DFT results

| crystal | space group | case | measured | functional | remark | result |
|---|---|---|---|---|---|---|
| O6 Sn5 Zn1 | Pmm2, no. 25 | - | - | r2SCAN+D3(BJ) | doubtful: the gap is so narrow that the bands may be inverted | orientationally averaged effective hole mass (harmonic average) 0.764 m₀ |
| ordered GeS0.5Se0.5 | Pmn21, no. 31 | under 1.5 GPa | - | optB88-vdW | - | atomic volume 23 Å3/atom |
| Cu6 Mn1 O8 | R-3m, no. 166 | using the Ni6MnO8 cell parameters | - | DFT-PBEsol | - | N(E) within ~0.4 eV of EF 0.528 states/eV per atom; spin polarisation of the electronic states near the Fermi level -0.34 %; highest spin magnetic moment among all atomic sites 2.647 Bohr magnetons |
| zinc-blende silicon carbide | - | +1.5% uniaxial strain parallel to [110] | unstrained SiC (zincblende, F-43m): electron mass 0.31 m_e | DFT-PBEsol | doubtful: the result may have an error that comes from the set-up or the analysis | electron effective mass 0.29 m₀ |
| LaScAl2O6 | Imm2 | - | - | MACE-MPA-0 (machine-learned potential) | - | atomic volume 11 Å3/atom |
| ordered Si0.5Ge0.5O2 | Cmmm, no. 65 | - | - | DFT-PBEsol | - | Voigt–Reuss–Hill shear modulus 166.6 GPa; Hill-averaged Young's modulus 414.3 GPa |
| ordered HfSnS3.5Te0.5 | Cm, no. 8 | under 6 GPa | - | hybrid DFT (HSE06) | - | calculated Eg (direct) 0.565 eV |
| Re1 S8 Ti1 W2 | P3m1, no. 156 | under uniaxial strain of +2% in the [11-20] direction, other dimensions fixed | - | PBE+D3(BJ) | - | elastic strain energy 3.205 meV/atom; uniaxial tensile stress (negative in compression) 3.307 GPa |